{"compound": "orthorhombic Ir1 Mg6", "space_group": "No. 63", "system": "In on the Mg site (In_Mg) (next to 1 Ir and 8 Mg), 1 in 36", "method": "r²SCAN", "lattice constant a [Å]": 8.384, "lattice constant b [Å]": 7.359, "lattice constant c [Å]": 9.166, "mean distance from the doped site to its 9 nearest neighbours [Å]": 3.015, "change in volume per atom [%]": -0.013}
{"compound": "ScCl", "space_group": "R-3m", "method": "TM", "density of states within about 0.2 eV of the Fermi level [states/eV per atom]": 1.720, "mean Fermi velocity [10⁵ m/s]": 1.015}